Calculated properties

Crystal  Symmetry  Theory  Enthalpy of formation [eV atom⁻¹]
TaPt6Si4  P-6m2  mBEEF  -0.57